Formula, Space group, Case, Theory, E(ε) − E(0) [meV atom⁻¹], Average in-plane stress (tensile positive) [GPa]
tetragonal Hf3ZrO8, No. 115, -2% isotropic strain within the (100) plane, DFT-PBE, 8.472, -5.985